## gaseous BCl2(dmae), name: dichloro(2-dimethylaminoethoxy)borane
binary-encounter-Bethe (BEB) theory on G0W0 levels//ωB97X-D3(BJ) results
remark: not checked against measurements
electron-impact ionization rate coefficient (Maxwellian electrons, kT = 2 eV): 4.6e-16 m³/s
electron-impact ionization rate coefficient (Maxwellian electrons, kT = 3 eV): 4.1e-15 m³/s
electron-impact ionization rate coefficient (Maxwellian electrons, kT = 5 eV): 2.9e-14 m³/s
electron-impact ionization rate coefficient (Maxwellian electrons, kT = 10 eV): 1.6e-13 m³/s

## bixbyite Y$_{2}$O$_{3}$, Cl on the O site (Cl$_{O}$), net spin 0 μB at charge +1 and 1 μB at charge 0
HISS + one-dimensional multiphonon theory with HSE06 coupling results
remark: from an extrapolated curve; near or past the s-wave limit, so it only shows fast capture; such values missed their lab check badly, and real capture can be far faster
direct multiphonon capture cross-section at 300 K (electron capture at charge +1): 1.9e-13 cm²

## additional palladium atom in the amorphous NbN matrix, relaxed from the largest voids, mean over sites
r2SCAN meta-GGA results
remark: not checked against measurements; a learned potential made the glass; the glass settled further at some sites
solution energy (against bulk Pd): 0.53 eV

## short-circuited Pd(111)/ZrO$_{2}$(111)/Pd(111) capacitor with the film in the ferroelectric Pca2_1 phase, 6 cation planes thick, fcc Pd strained to fit the film, abrupt single-domain model, polarization counted from cubic fluorite
LDA on r2SCAN+rVV10 geometries results
remark: the same calculation in HSE06 missed its lab check
electron barrier (interface that the polarization points away from): 1.86 eV
electron barrier (interface that the polarization points toward): 1.71 eV
hole barrier (interface that the polarization points away from): 1.92 eV
hole barrier (interface that the polarization points toward): 2.08 eV

## beta-Ga2O3 [C2/m], Be on Ga's site next to Hf on Ga's site, in its lowest form at each charge
DD-r2SCAN results
remark: not checked against measurements
lowest principal value of the elastic dipole (positive if it expands the crystal) (charge 0): -2.2 eV
middle principal value of the elastic dipole (positive if it expands the crystal) (charge 0): -0.6 eV
highest principal value of the elastic dipole (positive if it expands the crystal) (charge 0): 0.2 eV

## monoclinic HfO$_{2}$ [#14], F-Y pair (F$_{O}$–Y$_{Hf}$), charge +1, spin 1/2, on the O site with 3 Hf at a mean 2.08 Å, about C1 symmetry, nucleus: Hf with 7 O at 2.04 to 2.25 Å, 3.49 Å from the atom with the most spin
HSE06 hybrid DFT results
remark: the isotropic part lacks core polarization
isotropic ¹⁷⁷Hf hyperfine coupling a: -4.16 MHz
axial ¹⁷⁷Hf hyperfine coupling b (A∥ = a + 2b): -0.07 MHz

## C [#227], Mg-N pair (Mg$_{C}$–N$_{C}$), charge +1, spin 1, about C3v symmetry, nucleus: N with 3 C at 1.49 Å and 1 Mg at 1.80 Å, part of the defect, 3.02 Å from the atom with the most spin
DD-PBE0 on HSE06 geometries results
isotropic ¹⁴N hyperfine coupling a: -1.55 MHz
axial ¹⁴N hyperfine coupling b (A∥ = a + 2b): -0.01 MHz
quadrupole coupling eQVzz/h of ¹⁴N: -6.88 MHz
net spin on the atom (in its Voronoi cell): 0.001 electrons

## zinc-blende GaAs [F-43m], Mo on Ga's site, net spin 1 μB at charge 0 and 0 μB at charge -1
HSE06 hybrid DFT results
remark: the spin is unsure; such values missed their lab check
emission width at 0 K (hole capture at charge -1): 0.09 eV

## GaAl$_{3}$P$_{4}$ [#215], Au on the Al site (Au$_{Al}$), an ordered alloy
HSE06 hybrid DFT results
remark: spin-orbit coupling matters here, and is left out; less sure for a partly filled d or f shell
transition level above valence band (+1/0): 0.24 eV
transition level below conduction band (+1/0): 2.06 eV
transition level above valence band (0/-1): 0.93 eV
transition level below conduction band (0/-1): 1.38 eV
transition level above valence band (-1/-2): 1.39 eV
transition level below conduction band (-1/-2): 0.91 eV

## reaction AlH3(N(CH3)3)* → AlH3* + N(CH3)3* on Al/Sc-terminated Al3Sc(111) precovered with 3.4 N(CH3)2 per nm², 1.16 nm² cell
optB88-vdW//rev-vdW-DF2 results
remark: the same calculation in rev-vdW-DF2 missed its lab check on clean surfaces' barriers; the layer rearranges into a higher form than its reference, and a lower one may exist; an adsorbed state may be short-lived; only an estimate, as no saddle converged
activation barrier from the adsorbed reactant: 0.44 eV

## gaseous HfH(vinyl)3, name: hydridotrivinylhafnium
G0W0@ωB97X-D3(BJ)//ωB97X-D3(BJ) results
remark: not checked against measurements
binding energy of occupied level 7 (counted from the highest, with levels of like energy grouped): 14.3 eV
binding energy of occupied level 8 (counted from the highest, with levels of like energy grouped): 15.8 eV
binding energy of occupied level 9 (counted from the highest, with levels of like energy grouped): 16.1 eV
binding energy of occupied level 10 (counted from the highest, with levels of like energy grouped): 18.7 eV
binding energy of occupied level 11 (counted from the highest, with levels of like energy grouped): 18.7 eV
binding energy of occupied level 12 (counted from the highest, with levels of like energy grouped): 24.1 eV

## V-doped rutile TiO$_{2}$ (4 V on Ti sites and 1 Ti vacancy per 16 formula units), lowest arrangement found, stress-free, space group C2
r2SCAN+rVV10 results
remark: not checked against measurements
calculated band gap: 1.70 eV

## tetragonal (P42/nmc) phase of HfO$_{2}$ doped with Mg on 6.25% of cation sites, with 3.12% of the O sites vacant for charge compensation, clamped to the polar phase's (111) plane at -2% biaxial strain, in its own lowest orientation, one quasi-random Hf30Mg2O62 cell
r2SCAN+rVV10 results
remark: not checked against measurements; the tetragonal cell is distorted, and is tetragonal only on average
shortest edge of the pseudocubic cell: 5.062 Å
middle edge of the pseudocubic cell: 5.074 Å
longest edge of the pseudocubic cell: 5.216 Å

## ScAl$_{7}$N$_{8}$ [#8], Re on the Al site (Re$_{Al}$), an ordered alloy, on the 2a site with 4 N neighbours at a mean 1.91 Å
r2SCAN with HSE06 band edges results
remark: a charge may not be stable
lowest stable charge: -3 e

## amorphous ternary oxide containing indium and gallium in a mole ratio of 3 to 1, O atom (bonded to 3 Ga; 3.11 Å from the defect) at an O vacancy holding one H (charge -1; as H on metal; the missing O was bonded to 3 In and 1 Ga; nearest metals In at 2.1 Å, In at 2.2 Å, Ga at 2.5 Å, In at 2.7 Å and In at 3.6 Å)
HSE06 on r2SCAN geometries results
remark: such values missed their lab check; a learned potential made the glass; it may ionize in a larger cell; metals trap two of the electrons, and in HSE06 such forms are almost never as stable as charge +1
quadrupole coupling C_Q of ¹⁷O: 5.25 MHz

## gaseous Ru(CO)3(NCMe), name: (acetonitrile)tricarbonylruthenium
binary-encounter-Bethe (BEB) theory on G0W0 levels//ωB97X-D3(BJ) results
remark: not checked against measurements
electron-impact ionization rate coefficient (Maxwellian electrons, kT = 2 eV): 1.5e-15 m³/s
electron-impact ionization rate coefficient (Maxwellian electrons, kT = 3 eV): 7.8e-15 m³/s
electron-impact ionization rate coefficient (Maxwellian electrons, kT = 5 eV): 3.8e-14 m³/s
electron-impact ionization rate coefficient (Maxwellian electrons, kT = 10 eV): 1.7e-13 m³/s